First-principles data

bixbyite In2O3 [Ia-3], interstitial O next to interstitial O, charge +1, spin 1/2, about C1 symmetry, nucleus: In with 6 O at 2.09 to 2.23 Å, 2.2 Å from the atom with the most spin by HSE06 (remark: the isotropic part lacks core polarization) → isotropic ¹¹⁵In hyperfine coupling a -31.7 MHz, axial ¹¹⁵In hyperfine coupling b (A∥ = a + 2b) -1.01 MHz
gaseous Ga(OMe)2, name: dimethoxogallium by ωB97M-V//ωB97X-D3(BJ) → change in the cation's energy on relaxing from the neutral's geometry -1.04 eV, change in the anion's energy on relaxing from the neutral's geometry -0.57 eV
wurtzite AlN with B on 8.33% of the cation sites, with the dopants filling whole columns along c, stress-free, Al44B4N48 cell by LDA → static permittivity perpendicular to c (at fixed strain) 8.34, static permittivity along c (at fixed strain) 9.77
reaction Ta((CH3)3CNH)(NH2)* + H* → Ta(NH2)* + (CH3)3CNH2* on N-terminated ε-TaN(10-11) by rev-vdW-DF2 (remark: this method puts whole depositions too far uphill) → reaction energy (each species adsorbed separately) 1.14 eV
hydroxylated rutile SnO2(110), with 4.7 terminal OH and 4.7 bridging OH per nm², after replacing 4.7 OH per nm² by F, removal of one surface atom as SnF4(g), 1.29 nm² cell by HSE06//r2SCAN+rVV10 (remark: not checked against measurements; an upper bound; sensitive to the slab's thickness) → removal energy (at the easiest site found, with any ligands taken from the surface) 7.49 eV
clean RuAl(110) surface after uptake of 8.0 N atoms/nm², removal of one surface atom as Ru(g), A = 1.00 nm² per surface cell by r2SCAN+rVV10 (remark: not checked against measurements; an upper bound; r2SCAN+rVV10's magnetism here may be an artefact; this coverage is unstable against its neighbours, or a lower structure was missed) → removal energy (at the easiest site found, with any ligands taken from the surface) 7.62 eV
self-trapped-hole peroxide center with net charge +2 in amorphous In-Zn mixed oxide ([In]:[Zn] = 1:1), residing within a few Å of an O atom with states at the top of the valence band, original first shell: 2 Zn at 1.91 and 1.95 Å, 1 In at 2.09 Å by HISS (remark: a learned potential made the glass; not checked against measurements, and a related check on crystals missed; one site in one model) → transition level below conduction band (+2/0) 1.83 eV, transition level above valence band (+2/0) 1.06 eV
interstitial H near the interface of SiO₂ on Si₀.₇₅Ge₀.₂₅(001) strained to Si, amorphous SiO₂ layer, 5.6 Å away from interface 1, bonded to 1 oxygen when the charge is +1 and to 1 silicon when it is -1 by TASK (remark: one site in one model; its depth differs with its charge; the same calculation in HSE06 missed its lab check) → transition level above valence band of Si0.75Ge0.25 (+1/-1) 0.21 eV